Calculated properties

bismuth telluride iodide [P3m1] by rev-vdW-DF2 -> volumetric mass density 6.70 g/cm³, E_compound − E_competing phases -32 meV atom⁻¹ [measured: density 6.91 g/cm³]
Cu2Tl7F11 [Amm2] by DFT-r2SCAN -> volumetric mass density 7.83 g/cm³, E_coh per atom 3.46 eV per atom
AgLi2As [P63/mmc] by DFT-r2SCAN -> volumetric mass density 4.79 g/cm³, E_compound − E_competing phases 4 meV atom⁻¹, E_coh per atom 2.77 eV per atom, DOS(EF) 0.04 per eV per atom
Ag5TlTe3 [P21/m] by DFT-PBE -> volumetric mass density 7.99 g/cm³, E_compound − E_competing phases 42 meV atom⁻¹, E_coh per atom 2.51 eV per atom, DOS(EF) 0.05 per eV per atom